tantalum tetratelluride (TaTe$_{4}$) (P4/ncc), H$_\text{i}$ defect
functional: r²SCAN+rVV10
binding energy of an extra hydrogen atom to the host lattice: -0.97 eV
relaxation volume Ω$_{rel}$ of an interstitial hydrogen atom: 12.3 Å^3
change in the cell's net magnetic moment due to a single hydrogen interstitial: 0.00 μB

NiAs-type PtBi (P63/mmc), interstitial H
functional: r²SCAN
binding energy of an extra hydrogen atom to the host lattice: -0.74 eV
relaxation volume Ω$_{rel}$ of an interstitial hydrogen atom: 8.1 Å^3
change in the cell's net magnetic moment due to a single hydrogen interstitial: 0.00 μB

Ni$_{7}$B$_{3}$ (P6$_{3}$mc), H$_\text{i}$ defect
functional: r²SCAN
binding energy of an extra hydrogen atom to the host lattice: -0.13 eV
relaxation volume Ω$_{rel}$ of an interstitial hydrogen atom: 3.0 Å^3
change in the cell's net magnetic moment due to a single hydrogen interstitial: 0.00 μB

HfAl$_{4}$C$_{4}$ (P$\bar{3}$m1), H$_\text{i}$ defect
functional: r²SCAN
binding energy of an extra hydrogen atom to the host lattice: 0.05 eV
relaxation volume Ω$_{rel}$ of an interstitial hydrogen atom: 1.4 Å^3
change in the cell's net magnetic moment due to a single hydrogen interstitial: 0.00 μB